Simulation summary

compound  space group  functional  result
Zr2Rh4Pd2B  I4/mmm  DFT-r2SCAN  real part of the relative permittivity at 633 nm 9.4; ε″(633 nm) 28
Sc3Ni4Ga2  No. 12  DFT-r2SCAN  average net Bader charge per Sc atom 1.53 e; average net Bader charge per Ni atom -0.99 e; average net Bader charge per Ga atom -0.32 e
CaTiGeO5  No. 15  r2SCAN shifted to the HSE06 gap  direct absorption onset at α = 1 μm⁻¹ 4.56 eV; computed energy difference ΔE (absorption onset minus band gap) 0.08 eV; direct absorption onset at α = 10 μm⁻¹ 4.89 eV; optical absorption coefficient for vertical transitions at a wavelength of 589 nm 0.00 per μm; ideal solar cell efficiency η (thickness L = 0.5 μm, direct absorption) 0.0 %
CeRh2Sn  No. 38  DFT-r2SCAN  interband ε_2 at 3 eV 21; interband ε_2 at 5 eV 8.9
Ba2Ca2As2O  No. 139  r2SCAN+rVV10  bulk-to-shear modulus ratio 1.50; longitudinal acoustic velocity 4.57 km/s; sound velocity v_T (shear mode) 2.72 km/s; v_m 3.01 km/s; θ_D 300 K; glass limit of κ_lat 0.63 W/m-K
La2O2(SeO4)  No. 15  r2SCAN shifted to the HSE06 gap  direct absorption onset at α = 1 μm⁻¹ 5.43 eV; computed energy difference ΔE (absorption onset minus band gap) 0.20 eV; direct absorption onset at α = 10 μm⁻¹ 5.83 eV; optical absorption coefficient for vertical transitions at a wavelength of 589 nm 0.00 per μm; ideal solar cell efficiency η (thickness L = 0.5 μm, direct absorption) 0.0 %
NiIrTe4  No. 10  r2SCAN+rVV10  average Bader volume of Ni 12.9 Å³; average Bader volume of Ir 20.0 Å³; average Bader volume of Te 27.3 Å³
CaY3Mn4O12  Pm  r2SCAN+U  average net Bader charge per Ca atom 1.60 e; average net Bader charge per Y atom 2.24 e; average net Bader charge per Mn atom 1.85 e; average net Bader charge per O atom -1.31 e